HSE06 gives Li₈SnGeO₈ (Amm2) a theoretical smallest direct gap of 5.051 eV and a median photon energy of the optical transitions of 11.61 eV.
PBEsol gives 3R-LaCuO₂ (+0.8% isotropic strain within the (101̄0) plane) a theoretical smallest direct gap of 2.449 eV.
HSE06 gives RbZn₂I₅ (C2) a theoretical smallest direct gap of 4.060 eV and a hole effective mass mh* harmonically averaged over directions of 1.058 mₑ.
mBEEF predicts that Al₂PAs (R3m) (-2.4% isotropic strain within the (101̄0) plane) has a theoretical smallest direct gap of 2.645 eV.
PBEsol gives CaPAsO₆ (P312) a theoretical smallest direct gap of 4.415 eV.
HSE06 gives Pb₃O₂Br₂ (C2/m) a theoretical smallest direct gap of 2.262 eV.
r2SCAN predicts that SiSe2 (P21/c) (-3% uniaxial strain along [010]) has a theoretical smallest direct gap of 2.549 eV.
B3PW91 gives BaMg2P2 (I4/mmm) a theoretical smallest direct gap of 2.423 eV.
HSE06 predicts that K₂Rb₂TeSe (Imma) has a theoretical smallest direct gap of 2.874 eV.
HSE12s gives CdI2-type silicon disulfide (P3̄m1) a theoretical smallest direct gap of 2.861 eV.
rSCAN predicts that CsRb₃Cd₄O₂Se₄ (P1) has a theoretical smallest direct gap of 1.832 eV.
LDA gives Pd₄Te₃SeBr₈ (Cm) a theoretical smallest direct gap of 0.758 eV.
HSE12s gives La₂SiO₅ (lanthanum oxyorthosilicate) (C2/c) (+1.5% isotropic strain within the (001) plane) a theoretical smallest direct gap of 5.771 eV and a hole effective mass mh* harmonically averaged over directions of 1.903 mₑ.
HSE06+D3(BJ) gives C₁₂H₁₀Cl₂ZnN₂O₄ (P1̄) a theoretical smallest direct gap of 4.023 eV.
evGW0@r2SCAN predicts that Ge₂Bi₂Te₅ (Cm) has a theoretical smallest direct gap of 0.612 eV.
HSE06 gives Sr₃V₂O₈ (strontium orthovanadate) (R3̄m) (+1.5% [11̄00] uniaxial strain) a theoretical smallest direct gap of 5.418 eV. In the lab, unstrained Sr3V2O8 (rhombohedral, R-3m) shows an optical gap of 3.85 eV (fundamental absorption boundary, optical absorption).
HSE06+D3 predicts that CTe₂ (carbon ditelluride) (P4₂/mnm) has a theoretical smallest direct gap of 2.342 eV.
HSE06@PBE gives chalcopyrite lithium aluminum telluride (fixed LiGaTe₂ cell) a theoretical smallest direct gap of 2.972 eV.
HSE06 predicts that LaBiCu₂O₄ (P3̄m1) (fixed LaYCu₂O₄ cell) has a theoretical smallest direct gap of 3.417 eV, a Voigt–Reuss–Hill shear modulus of 19.40 GPa, an E_VRH of 55.58 GPa, an elastic stiffness coefficient c11 of 184.1 GPa, an elastic stiffness coefficient c12 of 98.32 GPa and an elastic stiffness coefficient c13 of 109.9 GPa.
evGW@r2SCAN gives KAgHgS₂ (C2/m) (-3% isotropic strain within the (010) plane) a theoretical smallest direct gap of 1.228 eV.
LDA gives boron oxide-I a theoretical smallest direct gap of 6.657 eV.
HSE06 gives Sc₃CuSiS₇ (P6₃) (under +1.12% shear between [11̄00] and [112̄0]) a theoretical smallest direct gap of 2.604 eV.
LDA predicts that CaAt2 (P-3m1) (+1% biaxial strain in the (0001) plane) has a theoretical smallest direct gap of 2.806 eV.
M05-2X predicts that C₁₀H₆S₂ (P1̄) has a theoretical smallest direct gap of 5.662 eV.